trigonal LaPtSbO6 (P312), (0001)-plane biaxial strain: +1.6% by r²SCAN → lowest optical phonon at the zone centre (negative if imaginary) 116.4 cm⁻¹, mean electronic relative permittivity 4.607, long-wavelength refractive index (mean over directions) 2.146, birefringence (extraordinary less ordinary index) -0.253